Formula  Symmetry  System  Method  Result
2H-WS2  P63/mmc  C on S's site next to Nb on W's site  r²SCAN  (-1/-2) thermodynamic transition level above the valence band edge 0.89 eV
cubic C3NZr4  Pm-3m, cubic  (110)-oriented surface, half a layer of Zr2C2 termination above Zr2CN  r²SCAN  half the trace of the surface stress tensor (tensile positive) 0.5 N/m
NixMg1−xMoO4 (x = 0.125)  P2/c, monoclinic  statistically disordered mixed crystal  r2SCAN+U  ΔE_mix 0.4 meV per atom; solid-solution interaction parameter W 0.020 eV per shared site; net magnetic spin moment μ_spin 0.00 μ_B/atom; density 4.81 g/cm3; deviation from Vegard's law, (V − V_Vegard)/V_Vegard 0.0 %
Cu2Ti0.25La0.75In  Fm-3m, cubic  statistically disordered mixed crystal  r²SCAN  ΔE_mix 4.9 meV per atom; solid-solution interaction parameter W 0.105 eV per shared site; density 7.82 g/cm3; deviation from Vegard's law, (V − V_Vegard)/V_Vegard 1.6 %